alpha-manganese(II) selenide was studied in r2SCAN+U, where its net magnetic moment equals 0.00 μB/atom.
Within r2SCAN, Be12BC5 [P4/mmm] is found to have a net magnetic moment of 0.00 μB/atom.